HSE06-D3(BJ)//r²SCAN+rVV10 gives the etch step (*O)SiF3 + Cl(g) → *O• + SiClF3(g) (Cl• breaking the last Si-O back bond, from the Si side; once the site has reacted with 1 HF) on am-SiO2 with 4.1 F per nm² of surface (at a site where one Si atom starts bonded to F at 1.56, F at 1.56, F at 1.57, O at 1.60 Å, 1.45 nm² cell) (remark: not checked against measurements; one patch of a glass that a learned potential made; one site of one small amorphous model; the surface is metastable, as it has a lower form) a product desorption energy of 0.41 eV.
r²SCAN+rVV10 gives the etch step (*N)2(*NH)Si(NH2) + HF(g) + H2O(g) → (*N)(*NH)SiF(NH2) + *NH + H2O(g) (HF breaking the Si-N back bond (to *N), with H2O as the proton's relay) on β-Si3N4(0001) surface with 6.0 NH2 and 6.0 NH groups per nm² (1.50 nm² cell) (remark: not checked against measurements; a better way to the gas may need less) a product desorption energy of 0.57 eV.